{"compound": "LuSbO4", "space_group": "I4_1/a", "method": "DFT (PBEsol)", "remark": "without LO-TO splitting", "top optical phonon [cm-1]": 711}
{"compound": "Ca-La-Cd-Cu compound CaLaCdCu", "space_group": "F-43m", "method": "DFT-LDA", "remark": "without LO-TO splitting", "top optical phonon [cm-1]": 173}
{"compound": "Ca-Ag-Au compound Ca2AgAu", "space_group": "Amm2", "method": "PET-OMAD-S (machine-learned potential)", "shear modulus (Hill average) [GPa]": 20.74, "Young's modulus (Hill average) [GPa]": 53.69, "Poisson's ratio (Hill average)": 0.294, "longitudinal speed of sound in a polycrystal [km/s]": 3.333, "transverse speed of sound in a polycrystal [km/s]": 1.800, "elastic Debye temperature [K]": 204.7}
{"compound": "rubidium lanthanum bismuth telluride (Rb2LaBiTe4)", "space_group": "P2/m", "method": "hybrid DFT (HSE06)", "calculated smallest direct gap [eV]": 2.197}